{"formula": "indium gallium oxide (amorphous, 1 In per 5 Ga)", "case": "O atom (neighbours Ga at 1.85 Å (which has 4 O), Ga at 1.89 Å (4 O), In at 2.13 Å (5 O); 2.38 Å from the defect) at an O vacancy (charge +2; the missing O was bonded to 1 In and 2 Ga; nearest metals Ga at 1.9 Å, In at 2.2 Å, Ga at 2.3 Å, Ga at 3.2 Å and Ga at 3.3 Å), smeared by 1 eV, energy axis anchored to the peak position measured for ZnO", "xc": "LAK with a full core hole on r²SCAN geometries", "remark": "such values missed their lab check; a learned potential made the glass", "O K-edge onset energy (σ = 0.25 Mb) [eV]": 532.46, "intensity-weighted mean energy of the O K-edge absorption (528–548 eV) [eV]": 538.56, "E_peak (O K-edge XAS, peak 1 of 2) [eV]": 533.8, "energy of the 2nd of 2 maxima in the oxygen K-edge X-ray absorption spectrum [eV]": 535.8}
{"formula": "amorphous InGaZnO4 of low density (4.75 g/cm³)", "case": "O atom (neighbours Ga at 1.81 Å (which has 4 O), Ga at 1.85 Å (4 O), Zn at 1.96 Å (4 O)), defect-free, quenched sample 5, 1 eV broadening, energy scale calibrated to ZnO's measured peak", "xc": "LAK with a full core hole on r²SCAN geometries", "remark": "such values missed their lab check; a learned potential made the glass", "O K-edge onset energy (σ = 0.25 Mb) [eV]": 532.77, "intensity-weighted mean energy of the O K-edge absorption (528–548 eV) [eV]": 538.69, "energy of the sole O K-edge XANES peak [eV]": 535.3}